Computed values

Crystal, System, Theory, Remark, Result
Mo(OH)F₄(ads) → MoF₄(ads) + OH(ads) on Mo(110), -, harmonic transition-state theory on RPBE//rev-vdW-DF2, -, "base-10 logarithm of the forward reaction rate constant in s⁻¹ at 200 °C 12.4; base-10 logarithm of the forward reaction rate constant in s⁻¹ at 300 °C 12.5; base-10 logarithm of the forward reaction rate constant in s⁻¹ at 400 °C 12.6; log10 of the reverse rate constant in s⁻¹ at 300 °C, per site at unit coverages 7.5"
"InMe3 adsorbed on a free monolayer of MoS2, with one top S in 16 missing", "coverage 0.72 per nm², intact", r2SCAN+rVV10, -, "surface deformation energy 0.00 eV; adsorbate distortion energy 0.03 eV; interaction term of the adsorption energy, with adsorbate and surface in their deformed geometries -0.69 eV; nonlocal dispersion contribution to the adsorption energy -0.39 eV"
Sc-doped wurtzite GaN with Sc on 8.33% of cation sites, "(0001) film, -3% epitaxial strain, one Ga₄₄Sc₄N₄₈ SQS supercell", PBEsol, not checked against measurements, static dielectric constant perpendicular to c at fixed strain 9.78; static dielectric constant along c at fixed strain 11.15
dissociation of cyclic CH(SiI₂)CHCHCHCH* into (Cp)* + SiI₂* on Si-terminated TaSi₂(101̄2), -, r2SCAN+rVV10//rev-vdW-DF2, the same calculation in rev-vdW-DF2 missed its lab check, reaction barrier measured from the adsorbed reactant 1.12 eV